Calculated properties

Calculations on gaseous ZrCl4(py)⁻ (doublet, anion of: tetrachloro(pyridine)zirconium) with ωB97X-D3(BJ) yield a Zr Hirshfeld charge of 0.54 e, a lowest net atomic charge on Cl from Hirshfeld population analysis of -0.32 e, a most positive Cl net atomic charge by Hirshfeld partitioning of -0.29 e, a Hirshfeld charge on the pyridine ligand of -0.33 e, a spin population (Hirshfeld) of the zirconium atom of 0.14 and a Hirshfeld spin population ρ_spin of each Cl of 0.01.
Calculations on the initial uptake of HfI4 after the inhibitor pyridine (100 Pa; a layer with a one-molecule gap in each cell wherever it stays) on bare Cu(111) versus amorphous SiO2 with 4.1 OH per nm² (precursor at 10 Pa) with transition-state theory on optB88-vdW//r2SCAN+rVV10 (no better than guessing on published processes) (remark: r2SCAN+rVV10 missed its lab check on sticking probabilities; first steps on ideal surfaces, not a film's selectivity; one patch of a glass that a learned potential made; the reference surface relaxed to a lower form; the slab has a lower form; this approach missed its lab check on selectivity; uptake on Cu(111) may be too low) yield a log10 of the uptake rate ratio of Cu(111) to SiO2 at 150 °C of 0.0, a log10 of the uptake rate ratio of Cu(111) to SiO2 at 250 °C of 0.0 and a log10 of the uptake rate ratio of Cu(111) to SiO2 at 350 °C of -0.8.
With HSE06//r2SCAN+rVV10, we obtain for the reaction O(surface) + 1/2 S2(g) → S(surface) + 1/2 O2(g) on rearranged form of bare monoclinic HfO2(001), after replacing 2.8 O per nm² by S (1.05 nm² cell) (remark: not checked against measurements) a mean reaction energy between zero coverage and this coverage of 1.44 eV.
Calculations on a Zn atom (bonded to 4 O; 3.35 Å from the defect) at an O vacancy holding one H (charge -1; as H on metal; the missing O was bonded to 3 Ga; nearest metals Ga at 1.9 Å, Ga at 2.4 Å, Ga at 2.5 Å, Ga at 2.7 Å and Zn at 3.4 Å) in non-crystalline InGaZnO4 formed by cooling at 3 kelvin per picosecond with r2SCAN (remark: such values missed their lab check; a learned potential made the glass; it may ionize in a larger cell; metals trap two of the electrons, and in HSE06 such forms are almost never as stable as charge +1) yield a C_Q (e²qQ/h) of ⁶⁷Zn of 15.6 MHz and an asymmetry parameter η of the electric field gradient tensor of 0.52.
Calculations on HCOO adsorbed on the Ru(10-15) surface with rev-vdW-DF2 yield a nearest-neighbour O_ads–Ru_surf distance of 2.06 Å, a d_O–C of the adsorbed species of 1.27 Å and a d_C–H of the adsorbed species of 1.10 Å.
Calculations on a C atom (in C2H6N; bonded to 3 H and N; one of 2 alike) of reacted SiH3(NMe2) (split into SiH3 (on Si) and C2H6N (on Si)) on bare Si(100), with buckled dimers (p(2×2)) (coverage 0.85 per nm²) with PBEsol ΔSCF on r2SCAN+rVV10 geometries (remark: not checked against measurements; other products may be lower) yield a core-level C 1s binding-energy shift (relative to C bonded to 3 H and N in gaseous SiH3(NMe2)) of -1.07 eV.
With HSE06, we obtain for an unsaturated bond on a Si atom bonded to three O atoms, close to the interface of SiO2 on Si(001) (3.1 Å into the amorphous SiO2 from interface 1, total charge 0, reaction: Si• + H2 → Si-H + H) (remark: one path at one site in one model; the products have a lower arrangement; this method missed its lab check) a barrier height for the reverse reaction of 0.19 eV and a reaction energy of 0.26 eV.
Calculations on a supported Ir_2 cluster on bare RuO2(110) (lowest form found, unreacted with the surface) with PBEsol (remark: the same calculation in r2SCAN+rVV10 missed its lab check; rests on an intact structure that is metastable against reacting with the surface; the slab's magnetism may be an artefact) yield a cluster binding energy per atom vs. separated adatoms on the surface (positive = bound) of 0.82 eV, an E_(N−1) + E1 − EN (adsorbed clusters and isolated adatom) of 1.63 eV, an E_form per atom (vs. bulk metal) of 2.81 eV and a per-atom atomisation energy of the adsorbed cluster into gas-phase atoms, leaving the clean slab of 5.57 eV.
With rev-vdW-DF2//r2SCAN+rVV10, we obtain for the etch step (*O)3ZrF + HF(g) → (*O)2ZrF2···*OH (HF adding across the Zr-O back bond; Zr in place of the reacting Si atom) on hydroxylated α-cristobalite SiO2(101) (4.9 OH/nm², single silanols) (1.63 nm² cell) (remark: r2SCAN+rVV10 missed its lab check on barriers; a lower adsorbed state, with the proton already passed, may exist; a lower path may exist) an E(TS) − E(adsorbed reactants) of 0.38 eV.
With ωB97M-V//ωB97X-D3(BJ), we obtain for gaseous ZnEt(NMe2) (name: (dimethylamido)(ethyl)zinc) a N 2p contribution to the orbital from which the electron is removed in vertical ionisation of 75 %, a H 1s contribution to the orbital from which the electron is removed in vertical ionisation of 18 % and an RMS radius of the vertically ionized orbital of 1.5 Å.
Calculations on layered hexagonal (held flat) AlN with La on 16.7% of the cation sites (stress-free, one quasi-random Al40La8N48 cell) with r2SCAN+rVV10 (remark: not checked against measurements) yield a lattice parameter a of 3.445 Å and a c lattice parameter of 4.497 Å.
Calculations on the loss of one H atom from adsorbed CH3CH2CH3 to the Co/Si-terminated CoSi(100) surface, leaving CH3CHCH3* and H* with RPBE//rev-vdW-DF2 yield a transition-state energy relative to the gas-phase reactant of 1.05 eV.
Calculations on the reaction Zr* + 4 F* + 3 HCOOH(g) → Zr vacancy + ZrF(HCOO)3(g) + 3 HF(g) at a top Zr atom (originally bonded to already come out onto the surface, 6.4 Å from its site, and has 6 F) on m-ZrO2(-111) fluorinated to 18.0 F per nm² (in a rebuilt form of the surface, 1.33 nm² cell) with r2SCAN+rVV10 (remark: this method missed its lab check on which materials etch; the surface has many rebuilt forms, and lower ones may exist; the surface is metastable, as it has a lower form) yield an overall reaction energy, normalized per atom removed of 3.02 eV.
With r2SCAN, we obtain for rock-salt AgF (remark: the lattice has imaginary phonons at 295 K in one or more functionals) a lattice parameter a of 4.920 Å. Experiment gives it a = 4.92 Å (rocksalt, 298 K).
With r2SCAN, we obtain for near-interface O vacancy in Si4O5N2/Si(001) (0.8 Å into the amorphous Si4O5N2 from interface 1, total charge 0, reaction: among the atoms of Si-Si + H2, a step that breaks H-H and forms Si-H and Si-H) (remark: one path at one site in one model; not checked against measurements) an energy change from the isolated neutral site and gaseous H2 to the initial state of 0.39 eV and a final-state energy on the reaction path, measured from the unreacted neutral site and isolated H2 of -1.68 eV.
Calculations on tetrakis(dimethylamido)hafnium adsorbed on a full inhibitor layer of bis(dimethylamino)dimethylsilane (bound by SiMe2(NMe2)2 + H* → SiC4H12N* + C2H7N; 2.3 per nm²), less one molecule per cell, on hydroxylated m-ZrO2(-111) surface (4.5 bridging OH/nm²) (1.33 nm² cell) with transition-state theory on r2SCAN+rVV10 (remark: not checked against measurements; with estimated vibrations) yield an activation energy for molecular desorption from the Arrhenius equation at 250 °C of 1.90 eV, a log₁₀ of the Arrhenius prefactor for desorption of the intact molecule, in s⁻¹, at 250 °C of 25.1, a common logarithm of k_des in s⁻¹ for the molecularly adsorbed species leaving intact at 150 °C of 2.5, a common logarithm of k_des in s⁻¹ for the molecularly adsorbed species leaving intact at 250 °C of 6.8 and a common logarithm of k_des in s⁻¹ for the molecularly adsorbed species leaving intact at 350 °C of 9.8.
Calculations on CH3C(O)2CHC(CH3)O* → CH3C(CH)O* + CH3C(O)O* on Rh(111) with RPBE//rev-vdW-DF2 (remark: not checked against measurements) yield a ΔE of reaction with adsorbates at infinite separation of -1.89 eV.
With RPBE at r2SCAN's lattice, we obtain for the C-H pair (C(Si)–H(i)) in β-Si3N4 (charge +1, C1 symmetry, local vibrational mode: the highest of 5, mainly a stretch of N-H) a harmonic frequency of 3481 1/cm.
With LAK on r2SCAN geometries, we obtain for an O atom (neighbours Ga at 1.86 Å (which has 4 O), Ga at 1.87 Å (3 O), Zn at 2.10 Å (5 O); 3.18 Å from the defect) at an O vacancy (charge +1; the missing O was bonded to 2 Ga and 1 Zn; nearest metals Ga at 1.7 Å, Zn at 2.6 Å, Zn at 3.1 Å, Ga at 3.2 Å and Zn at 3.5 Å) in amorphous 1:3:6 indium-gallium-zinc oxide (remark: not checked against measurements; a learned potential made the glass; this form is never the stable one in HSE06) a one-third of the trace of the ¹⁷O hyperfine tensor of -75.1 MHz, a principal value of A(¹⁷O) with the smallest magnitude of -66.1 MHz, a principal ¹⁷O hyperfine coupling constant of intermediate magnitude of -66.4 MHz and a largest-magnitude principal value of the ¹⁷O hyperfine tensor of -92.8 MHz.
Calculations on the gas-phase dissociative electron attachment e⁻ + IrMeF3 → IrMeF2 + F⁻ with ωB97M-V//ωB97X-D3(BJ) (remark: not checked against measurements; a ground state's spin is unsure) yield a thermochemical reaction threshold ΔE(0 K) of -0.61 eV.
With B2GP-PLYP-D3(BJ)//ωB97X-D3(BJ), we obtain for gaseous SbFCl2 (name: dichlorofluoroantimony) (remark: not checked against measurements) a first vertical ionization energy of 10.98 eV, an IP_ad of 10.70 eV, a VEA of 0.31 eV, an AEA of 1.71 eV and a vertical detachment energy of the anion of 3.47 eV.
With B2GP-PLYP-D3(BJ)//ωB97X-D3(BJ), we obtain for OH⁻ formation from Si(OH)2 by gas-phase DEA with loss of neutral Si(OH) (remark: not checked against measurements) a thermochemical reaction threshold ΔE(0 K) of 3.58 eV.
With PBE0-D3(BJ)/SMD//B3LYP-D4, we obtain for the aqueous reaction H2O + H6O10Si6 (SMILES O[Si]12O[SiH]3O[SiH]4O[SiH](O3)O[SiH](O[SiH](O4)O1)O2) → H8O11Si6 (SMILES O[SiH]1O[SiH]2O[SiH](O1)O[SiH]1O[SiH](O2)O[Si](O)(O)O1) (undissociated molecules at 1 mol/L in pure water, no explicit solvent) (remark: checked against only a few measurements) a Gibbs free energy change for the reaction at 25 °C of 9.9 kJ/mol.
Calculations on silicon-doped Hf0.5Zr0.5O2, antipolar orthorhombic phase (Pbca), dopant concentration 6.25% of cation sites (clamped to the polar phase's (111) plane at +2% biaxial strain, in its own lowest orientation, one quasi-random Hf15Zr15Si2O64 cell) with r2SCAN (remark: not checked against measurements) yield an energy difference with respect to the film in the monoclinic phase of 53.0 meV per formula unit.